r2SCAN run on alpha-vanadium(V) oxide (Pmmn), under biaxial strain of -1% in the (001) plane finished: energy relative to the unstrained cell = 2.185 meV/atom, mean in-plane stress, positive in tension = -2.759 GPa
PET-OMat-S (machine-learned potential) run on ordered Ta0.5Nb0.5Co3 (Fm-3m), under biaxial strain of +2% in the (110) plane finished: energy relative to the unstrained cell = 12.20 meV/atom, mean in-plane stress, positive in tension = 7.747 GPa
PBEsol run on rutile stannic oxide (P4_2/mnm), under uniaxial strain of -4.5% in the [110] direction finished: energy relative to the unstrained cell = 28.30 meV/atom, uniaxial stress, positive in tension = -16.55 GPa
MACE-MPA-0 (machine-learned potential) run on ordered Si0.25Ge0.75 (R3m), under biaxial strain of -3% in the (0001) plane finished: energy relative to the unstrained cell = 22.88 meV/atom, mean in-plane stress, positive in tension = -5.695 GPa
PET-OMat-S (machine-learned potential) run on AlBN2 (R3m), under uniaxial strain of -0.75% in the [0001] direction finished: energy relative to the unstrained cell = 1.011 meV/atom, uniaxial stress, positive in tension = -5.099 GPa
PBEsol+D3 run on CsAgMgTe2 (I-4m2), +1.5% uniaxial strain along [100] finished: energy relative to the unstrained cell = 1.121 meV/atom, uniaxial stress, positive in tension = 0.683 GPa
PBEsol run on KAuSe2 (P4/mbm), -2% biaxial strain in the (100) plane finished: energy relative to the unstrained cell = 4.351 meV/atom, mean in-plane stress, positive in tension = -1.308 GPa
PBEsol run on ordered Cd0.25Zn0.25Hg0.5S0.25Te0.75 (Amm2), under biaxial strain of -1.6% in the (001) plane finished: energy relative to the unstrained cell = 2.334 meV/atom, mean in-plane stress, positive in tension = -0.781 GPa
PET-MAD-S 1.6 (machine-learned potential) run on In2Ga2Sb3As (P3m1), -1.5% biaxial strain in the (0001) plane finished: energy relative to the unstrained cell = 4.188 meV/atom, mean in-plane stress, positive in tension = -1.494 GPa
EAM (force field) run on C11b Ti2Pd, under uniaxial strain of -2.25% in the [100] direction finished: energy relative to the unstrained cell = 0.447 meV/atom, uniaxial stress, positive in tension = -0.378 GPa
PET-OMat-S (machine-learned potential) run on YSc3In2N6 (P3m1), under biaxial strain of +4.5% in the (10-10) plane finished: energy relative to the unstrained cell = 52.46 meV/atom, mean in-plane stress, positive in tension = 13.55 GPa
r2SCAN run on ordered In0.4Al0.6N (R-3m), under uniaxial strain of -1% in the [11-20] direction finished: energy relative to the unstrained cell = 1.266 meV/atom, uniaxial stress, positive in tension = -3.905 GPa
rigid-ion Morse (force field) run on Li2BaTiO4 (I-42m), under uniaxial strain of -0.75% in the [001] direction finished: energy relative to the unstrained cell = 0.217 meV/atom, uniaxial stress, positive in tension = -0.696 GPa
PBEsol run on Cd2Sn2P3Sb (C2), +4.5% biaxial strain in the (010) plane finished: energy relative to the unstrained cell = 22.51 meV/atom, mean in-plane stress, positive in tension = 2.846 GPa
PBEsol+D3(BJ) run on magnesium telluride (MgTe) (R3m), under biaxial strain of -1% in the (0001) plane finished: energy relative to the unstrained cell = 1.238 meV/atom, mean in-plane stress, positive in tension = -0.615 GPa
PBEsol run on cadmium diarsenide (CdAs2) (I4_122), under biaxial strain of -2% in the (001) plane finished: energy relative to the unstrained cell = 4.070 meV/atom, mean in-plane stress, positive in tension = -1.220 GPa
r2SCAN run on IrPtSn4 (P4/mmm), (001) in-plane biaxial strain of +1.6%, no out-of-plane cell relaxation finished: energy relative to the unstrained cell = 9.243 meV/atom, mean in-plane stress, positive in tension = 4.053 GPa
optPBE-vdW run on AgIn2PSe2 (I-4m2), under biaxial strain of -1% in the (001) plane finished: energy relative to the unstrained cell = 0.944 meV/atom, mean in-plane stress, positive in tension = -0.527 GPa
r2SCAN+D3(BJ) run on Sb2Se2Te (R-3m), under +3% shear between [11-20] and [0001] finished: energy relative to the unstrained cell = 1.746 meV/atom, shear stress = 0.638 GPa
r2SCAN run on α-silver aluminum oxide, under biaxial strain of -1% in the (0001) plane finished: energy relative to the unstrained cell = 2.991 meV/atom, mean in-plane stress, positive in tension = -4.138 GPa
PBEsol run on chalcopyrite CuAlSe2 (I-42d), +0.75% uniaxial strain along [110] finished: energy relative to the unstrained cell = 0.298 meV/atom, uniaxial stress, positive in tension = 0.599 GPa
r2SCAN+D4 run on cadmium sulphide (CdS) (P4_2/mnm), under uniaxial strain of -2.4% in the [110] direction finished: energy relative to the unstrained cell = 1.850 meV/atom, uniaxial stress, positive in tension = -0.915 GPa
EAM (force field) run on TiWCu (P4/nmm), under biaxial strain of +2.4% in the (110) plane finished: energy relative to the unstrained cell = 13.90 meV/atom, mean in-plane stress, positive in tension = 5.670 GPa
PET-OMat-S+D3(BJ) (machine-learned potential) run on cubic BAs (F-43m), +3.6% shear strain between [110] and [001] finished: energy relative to the unstrained cell = 7.750 meV/atom, shear stress = 5.110 GPa
PBEsol run on In2GaP2As (I-4m2), +3% biaxial strain in the (001) plane finished: energy relative to the unstrained cell = 11.96 meV/atom, mean in-plane stress, positive in tension = 2.563 GPa
MACE-MPA-0 (machine-learned potential) run on CoNi5 (P4/mmm), +1.6% uniaxial strain along [110] finished: energy relative to the unstrained cell = 1.452 meV/atom, uniaxial stress, positive in tension = 2.702 GPa
LDA run on B1 gallium(III) nitride, under biaxial strain of -3% in the (111) plane finished: energy relative to the unstrained cell = 36.34 meV/atom, mean in-plane stress, positive in tension = -21.82 GPa
r2SCAN run on AgLi2LaP2 (P-3m1), under uniaxial strain of +1.5% in the [0001] direction finished: energy relative to the unstrained cell = 1.481 meV/atom, uniaxial stress, positive in tension = 1.725 GPa
PET-MAD-S 1.6 (machine-learned potential) run on inverse perovskite Sc3InN, under uniaxial strain of -3% in the [111] direction finished: energy relative to the unstrained cell = 9.427 meV/atom, uniaxial stress, positive in tension = -5.799 GPa
r2SCAN run on ordered Mg0.25Zn0.75O (Cmmm), under uniaxial strain of -1.6% in the [100] direction finished: energy relative to the unstrained cell = 1.762 meV/atom, uniaxial stress, positive in tension = -3.730 GPa
GFN1-xTB (tight binding) run on HfSi5C6 (R3), under biaxial strain of -1.5% in the (0001) plane finished: energy relative to the unstrained cell = 6.640 meV/atom, mean in-plane stress, positive in tension = -5.982 GPa
r2SCAN run on Pb2CdS2Se (Cm), (001) in-plane biaxial strain of +3%, no out-of-plane cell relaxation finished: energy relative to the unstrained cell = 11.49 meV/atom, mean in-plane stress, positive in tension = 1.954 GPa